Calculated properties

Compound  Space group  System  Method  Remark  Result
rock-salt stannous selenide  -  +2.4% equibiaxial strain in (110)  PET-OMat-S (machine-learned potential)  -  strain energy E_s 7.872 meV atom⁻¹; half-trace of the in-plane stress tensor (compression negative) 1.815 GPa
orthorhombic TiSiO4 (titanium orthosilicate)  Cmmm  -0.5% equibiaxial strain in (001)  PET-OMat-S (machine-learned potential)  -  strain energy E_s 0.643 meV atom⁻¹; half-trace of the in-plane stress tensor (compression negative) -2.175 GPa
orthorhombic SnGeO4  Pmn21  +1% equibiaxial strain in (010)  vdW-DF-cx  -  strain energy E_s 1.210 meV atom⁻¹; half-trace of the in-plane stress tensor (compression negative) 1.930 GPa
trigonal NiCoNa2O4  P-3m1  +1.6% equibiaxial strain in (0001)  CHGNet 0.3.0 (machine-learned potential)  -  strain energy E_s 3.213 meV atom⁻¹; half-trace of the in-plane stress tensor (compression negative) 3.077 GPa
hexagonal Mo2HfN3  P63/mmc  +1% equibiaxial strain in (11-20)  PET-OMat-S (machine-learned potential)  -  strain energy E_s 4.236 meV atom⁻¹; half-trace of the in-plane stress tensor (compression negative) 6.171 GPa
monoclinic Mo3WN4  C2/m  +1.5% biaxial (001) strain at constant perpendicular cell length  PET-OMAD-S (machine-learned potential)  -  strain energy E_s 11.36 meV atom⁻¹; half-trace of the in-plane stress tensor (compression negative) 11.93 GPa
hcp elemental lithium  P63/mmc  +3.6% equibiaxial strain in (11-20)  MEAM (force field)  -  strain energy E_s 3.964 meV atom⁻¹; half-trace of the in-plane stress tensor (compression negative) 0.833 GPa
InAl2N3  Cmc21  +1.5% uniaxial strain along [001], other dimensions held  PBEsol  -  strain energy E_s 2.182 meV atom⁻¹; longitudinal stress in uniaxial tension (+) or compression (−) 4.122 GPa
cubic AlCr4CuTe8  F-43m  uniaxial [110] strain of +1.2%  MACE-MPA-0 (machine-learned potential)  -  strain energy E_s 0.618 meV atom⁻¹; longitudinal stress in uniaxial tension (+) or compression (−) 0.648 GPa
Co4GeSi3  R3  +1.2% shear strain between [0001] and [11-20]  PBEsol  -  strain energy E_s 0.561 meV atom⁻¹; τ 1.369 GPa
M′-type neodymium orthotantalate  -  +2% biaxial (010) strain at constant perpendicular cell length  PBEsol  doubtful  strain energy E_s 11.98 meV atom⁻¹
trigonal Mo2S3Se  P3m1  uniaxial [11-20] strain of -0.5%  GFN1-xTB (tight binding)  doubtful: it relaxed to a cell whose proportions differ from the given one's by over 8%  strain energy E_s 0.181 meV atom⁻¹; longitudinal stress in uniaxial tension (+) or compression (−) -0.647 GPa